When La₂YO₃ in No. 164 is calculated with r2SCAN meta-GGA, the unit-cell edge length a is 3.511 Å, the c lattice constant is 8.960 Å, the ρ_calc is 7.200 g/cm³, the nearest-neighbor distance averaged over all atoms is 2.441 Å and the smallest interatomic separation is 2.346 Å.